Calculated properties

r²SCAN+rVV10 predicts that the cubic Cs₂RbAsF₆(110) surface in Fm3̄m, No. 225 (6.6-Å-thick slab) has a surface formation energy of 0.22 J/m2.
PBEsol predicts that a neutral Si vacancy (VSi) (site 2 of 3) in tetragonal La₂Pt₃GaSi₄ in P4̄m2, No. 115 (cell size N_atoms = 30) has a mean density of states in a window of roughly ±0.4 eV centred on EF of 0.389 states/eV per atom.
SevenNet-0 (machine-learned potential) predicts that a Sb dopant on a Co site (SbCo) in trigonal Co₂AlSi₂ in P3̄m1, No. 164 (sublattice concentration 1/12) has an energy of substitution of 3.45 eV.
r²SCAN+SOC gives Pd substituting for Rh (site 2 of 2) in La8Rh5Ag in I-4 (1 in 10) (remark: doubtful: it includes the strain energy of another functional's geometry) an energy of substitution of 0.06 eV.
GW (G0W0@r²SCAN) gives an O dopant on a Se site (OSe) (site 5 of 5) in monoclinic Hf₄S₂Se₅Te in Pm, No. 6 (sublattice concentration 1/10) a computed largest gap near EF of 0.670 eV and a computed E_LUMO − E_HOMO of 0.670 eV.
r2SCAN gives Pt3AuAs8 in R-3 a lattice constant a of 8.566 angstrom and a unit cell dimension c of 10.56 angstrom.
r2SCAN gives a neutral Hf vacancy (VHf) (11-fold site) in orthorhombic Hf₅Sb₃ in Fmmm, No. 69 (cell size N_atoms = 32) a mean density of states in a window of roughly ±0.4 eV centred on EF of 0.507 states/eV per atom.
PET-OMat-S (machine-learned potential) predicts that Sb substituting for Ge in Ge2SnTe4 in P-1 (1 in 10) has an energy of substitution of -0.17 eV.
PBEsol gives the rhombohedral Fe₂PtNi(101̄0) surface in R3̄m, No. 166 (6.0-Å-thick slab) an average nearest-neighbor distance ⟨dNN⟩ of 2.438 angstrom, an extent of the slab's atomic coordinates along the surface normal of 6.085 angstrom and a shortest nearest-neighbor distance of 2.335 angstrom.
r2SCAN gives tetragonal Au₉CuIn₂ in P4/mmm, No. 123 a mean density of states in a window of roughly ±0.4 eV centred on EF of 0.305 states/eV per atom.
PBEsol predicts that tetragonal Ti₅TaCo₄ in P4/mmm, No. 123 has a mean density of states in a window of roughly ±0.2 eV centred on EF of 1.025 states/eV per atom, a spin polarization around the Fermi energy of 6.40 %, a VRH shear modulus G of 56.08 GPa, a Young's modulus E in the Hill approximation of 152.2 GPa, an elastic tensor component C11 of 262.5 GPa and an elastic tensor component C12 of 141.5 GPa.
OFR2 predicts that the monoclinic RbAgGaF₆(100) surface in C2, No. 5 (11.5-Å-thick slab) has an ionization potential (IP) of 6.99 eV.
HSE12s gives the orthorhombic MgSi₂O₅(001) surface in Cmcm, No. 63 (9.6-Å-thick slab) a computed lowest direct bandgap of 5.606 eV.
GAM predicts that the tetragonal CaLaYAg(110) surface in P4mm, No. 99 (10.2-Å-thick slab) has a work function φ of 2.88 eV.
OFR2 predicts that FeAgO4 in I41/a has a mean density of states in a window of roughly ±0.4 eV centred on EF of 0.503 states/eV per atom.
PET-MAD-S 1.6 (machine-learned potential) gives a neutral Ta vacancy (VTa) (8-fold site) in tetragonal Ta₈Ir in I4/mmm, No. 139 (27-atom simulation cell, Ta-rich chemical potentials) a formation enthalpy of 2.42 eV.
BEEF-vdW predicts that monoclinic Sn₂CdHgSe₄ in Pm, No. 6 has an alloy formation enthalpy from the R3m parent compounds SnHgSe₂ and SnCdSe₂ of 0.829 meV/atom.
HSE06 predicts that Mg substituting for Cd in CdHg2STe2 in Cm (1 in 6) (remark: doubtful: it includes the strain energy of another functional's geometry) has an energy of substitution of -1.19 eV.
PBEsol predicts that orthorhombic Cd₄Zn₃S₇ in Imm2, No. 44 (remark: doubtful) has a mean electronic dielectric constant ε∞ of 6.310 and a directionally averaged long-wavelength refractive index of 2.512.
MACE-MPA-0+D3(BJ) (machine-learned potential) gives a Sb dopant on a P site (SbP) in monoclinic BeGePAs in Cc, No. 9 (sublattice concentration 1/8) an energy of substitution of 1.09 eV.
TM predicts that trigonal YPdTl in P31m, No. 157 has a mean density of states in a window of roughly ±0.4 eV centred on EF of 0.629 states/eV per atom.
r2SCAN gives Sc3Cu in Pnma a volume per atom of 20.9 Å³ per atom.
r²SCAN+rVV10 gives Sn substituting for In (site 1 of 2) in Au2In2BiSb in P-4m2 (25% Sn) a mean density of states in a window of roughly ±0.4 eV centred on EF of 0.402 states/eV per atom.
r2SCAN predicts that the (110) surface of HfMoO4 in I41/amd (3.5 Å film) has a net magnetic moment μ of 0.33 μ_B/atom.
r2SCAN predicts that tetragonal NbPd₄ in I4/m, No. 87 has a lattice constant a of 6.295 angstrom, a unit cell dimension c of 3.848 angstrom, a calculated density of 11.29 g/cm³, an average nearest-neighbor distance ⟨dNN⟩ of 2.754 angstrom and a shortest nearest-neighbor distance of 2.754 angstrom.
r²SCAN+SOC gives tetragonal CaPtPdGa₂ in P4/nmm, No. 129 a mean density of states in a window of roughly ±0.2 eV centred on EF of 0.429 states/eV per atom.
HSE06 predicts that NaLiBeGeSe4 in I-4 has a volume per atom of 23.1 Å³ per atom.
PBEsol predicts that triclinic K₂H₂SSe in P1̄, No. 2 has an orientationally averaged effective hole mass (harmonic average) of 0.880 m_e and a median energy of optical excitations of 7.344 eV.
r²SCAN+D3(BJ)-ATM+SOC gives the (11-20) surface of BaCaIrGa in R3m (4.3 Å film) (remark: doubtful: it includes the strain energy of another functional's geometry) a surface formation energy of 0.67 J/m2.
PET-OMat-S (machine-learned potential) predicts that monoclinic Sc₂Pt₄Zn₃ in C2/m, No. 12 has a volume per atom of 15.9 Å³ per atom.
HSE06 predicts that a neutral O interstitial (Oᵢ) in tetragonal Ti₉ZnIn₂ in P4/mmm, No. 123 (24-atom supercell, referenced to the pure elements) (remark: doubtful: it includes the strain energy of another functional's geometry) has a formation enthalpy of -5.86 eV.
HSE06 gives monoclinic Rb₃K₃Cd₆As₄P₂ in C2/m, No. 12 a volume per atom of 30.8 Å³ per atom.